- Si6CSn5 [C2, no. 5]: DFT (r2SCAN) crystal density 4.579 g/cc, average nearest-neighbour interatomic distance 2.310 Å, unit-cell edge length a 12.70 Å, lattice constant b 5.718 Å, lattice parameter c 8.131 Å, β angle of the conventional unit cell 108.0 °
- KMgSbBr2Cl4 [C2, no. 5]: hybrid DFT (HSE06) crystal density 2.809 g/cc, average nearest-neighbour interatomic distance 2.645 Å, unit-cell edge length a 6.938 Å, lattice constant b 11.74 Å, lattice parameter c 7.082 Å, β angle of the conventional unit cell 93.55 °
- BaGe3Te4 [Pm]: DFT-PBEsol crystal density 6.031 g/cc, average nearest-neighbour interatomic distance 2.818 Å, mean nearest-neighbour (NN) separation for tellurium 2.754 Å
- Hf2NbWC3 [P-1, no. 2]: DFT (r2SCAN) crystal density 12.26 g/cc, average nearest-neighbour interatomic distance 2.163 Å, unit-cell edge length a 5.603 Å, lattice constant b 6.314 Å, lattice parameter c 6.315 Å, average distance d_avg from W to the 4 nearest atoms 2.144 Å
- La2FeMoCu2Al10 [C2, no. 5]: DFT-PBEsol crystal density 4.857 g/cc, average nearest-neighbour interatomic distance 2.521 Å, unit-cell edge length a 8.304 Å, lattice constant b 9.717 Å, lattice parameter c 7.979 Å, β angle of the conventional unit cell 118.6 °
- Ga5AsNSb3 [Cm, no. 8]: DFT (r2SCAN) crystal density 5.710 g/cc, average nearest-neighbour interatomic distance 2.347 Å, unit-cell edge length a 13.32 Å, lattice constant b 4.082 Å, lattice parameter c 9.925 Å, β angle of the conventional unit cell 120.1 °
- Mg4Sc4CoNi [Cmmm, no. 65]: DFT-PBEsol crystal density 3.346 g/cc, average nearest-neighbour interatomic distance 2.858 Å, unit-cell edge length a 4.457 Å, lattice constant b 19.72 Å, lattice parameter c 4.458 Å, average distance d_avg from Co to the 8 nearest atoms 2.680 Å
- Hf2ZrNi2Pd2As4 [Fmm2, no. 42]: hybrid DFT (HSE06) crystal density 8.768 g/cc, average nearest-neighbour interatomic distance 2.506 Å, unit-cell edge length a 8.265 Å, lattice constant b 8.337 Å, lattice parameter c 11.85 Å, average distance d_avg from Ni to the 7 nearest atoms 2.502 Å